Q: What does r2SCAN+rVV10 shifted to the HSE06 gap give for Ca3BiI3 (Pm-3m)?
A: The refractive index at long wavelengths is 2.36, the electronic permittivity is 5.56, the refractive index at 589 nm is 2.79, the onset of direct absorption at 1 per μm is 2.00 eV, the computed onset above band gap is 0.01 eV and the onset of direct absorption at 10 per μm is 2.53 eV.